Computed values

DFT (PBE) run on Mg1 O3 Zn2 (space group P2_1, #4), neutral vacancy on the zinc sublattice (V_Zn) (site 2 of 2), 24-atom cell, from the pure elements finished: ΔEf = 5.5 eV
revTPSS run on Hf1 O8 Ti1 Zr2 (space group Cm, #8), neutral vacancy on the oxygen sublattice (V_O) (site 7 of 8), 36-atom cell, from the pure elements (remark: doubtful: it includes the strain energy of another functional's geometry) finished: ΔEf = 5.9 eV
DFT (PBE) run on Zr2CS MAX phase, neutral vacancy on the zirconium sublattice (V_Zr), 32-atom cell, from the pure elements finished: ΔEf = 4.6 eV
DFT (r2SCAN) run on Mo2SSe3 (space group Imm2), neutral Mo vacancy (next to 4 S and 2 Se), 24-atom cell, from the pure elements (remark: doubtful: it includes the strain energy of another functional's geometry) finished: ΔEf = 6.3 eV
r2SCAN+rVV10 run on Bi1 Sb1 Sn1 Te4 (space group R3m, #160), neutral antimony antisite on the tin site (Sb_Sn), 28-atom cell, from the pure elements (remark: doubtful: it includes the strain energy of another functional's geometry) finished: ΔEf = 1.0 eV
PET-MAD-S 1.6 (machine-learned potential) run on Nb1 W3 (space group P4/mmm, #123), neutral vacancy on the tungsten sublattice (V_W) (next to 8 W), 32-atom cell, Nb-rich finished: ΔEf = 4.1 eV
DFT (PBEsol) run on α-Sn (space group Fd-3m), neutral Cu interstitial, 32-atom cell, from the pure elements (remark: doubtful) finished: ΔEf = 1.3 eV
PET-MAD-S 1.6+D3(BJ) (machine-learned potential) run on S1 Sb4 Te5 (space group P1, #1), neutral vacancy on the antimony sublattice (V_Sb) (site 1 of 4), 30-atom cell, from the pure elements finished: ΔEf = 1.3 eV
MACE-MPA-0 (machine-learned potential) run on O4 Si1 Ti1 (space group F-43m, #216), neutral vacancy on the silicon sublattice (V_Si), 24-atom cell, from the pure elements finished: ΔEf = 15.8 eV
r2SCAN+D4 run on Lu1 O2 Rb1 (space group R-3m, #166), neutral interstitial hydrogen atom (H_i), 28-atom cell, from the pure elements (remark: doubtful: it includes the strain energy of another functional's geometry) finished: ΔEf = 2.6 eV
DFT (r2SCAN) run on Si2GeO6 (space group C2), neutral F interstitial, 36-atom cell, from the pure elements (remark: doubtful: it includes the strain energy of another functional's geometry) finished: ΔEf = 0.3 eV
DFT (PBEsol) run on Ag4 Na4 S1 Se1 Te2 (space group I4mm, #107), neutral vacancy on the tellurium sublattice (V_Te), 24-atom cell, from the pure elements finished: ΔEf = 1.9 eV